Calculated properties

Pb3MgNb2O9 (PMN) (space group Cm) was studied in r2SCAN meta-GGA, where its me* (DOS) equals 2.6 m0, its CB effective density of states at 300 K equals 1e+20 cm^-3, its splitting between the lowest and second-lowest conduction bands equals 0.48 eV, its mh* equals 0.75 m0, its mh* (DOS) equals 1.3 m0 and its effective density of states in the valence band at 300 K equals 3.7e+19 cm^-3.